* ZnO(10-10) (wurtzite), hydroxylated, with 3.0 terminal OH/nm², 3.0 bridging OH/nm² and 3.0 H$_2$O/nm², F atom (in F5W; bonded to W; accepting an H bond from O; one of 4 alike) of the adsorbed product of the step O-H* + WF6 → O-WF5* + HF, surface concentration Γ = 0.75 nm⁻²: r2SCAN+rVV10 (remark: the product may have lower forms) F–W bond length 1.90 Å, d(H···A) of the H-bond accepted from O 1.79 Å, height h above the top non-H atom of the adsorbate-free slab 2.0 Å
* β-Si3N4(0001) with 6.0 OH and 6.0 NH per nm², F atom (bonded to W; one of 5 alike) of intact adsorbed WF6, coverage 0.67 per nm²: r2SCAN+rVV10 (remark: the surface is metastable, as it has a lower form; a bond of the surface opens) F–W bond length 1.89 Å, height h above the top non-H atom of the adsorbate-free slab 1.8 Å
* amorphous Al$_2$O$_3$ surface at a coverage of 7.2 OH per nm², F atom (in F5W; bonded to W; accepting 2 H bonds from O; one of 4 alike) of the adsorbed product of the step O-H* + WF6 → O-WF5* + HF, surface concentration Γ = 0.90 nm⁻²: r2SCAN+rVV10 (remark: one small patch, and a learned potential made the glass; the surface is metastable, as it has a lower form; the product may have lower forms) F–W bond length 1.91 Å, min. accepted H-bond length (H···A, donor O) 1.88 Å, height h above the top non-H atom of the adsorbate-free slab 0.4 Å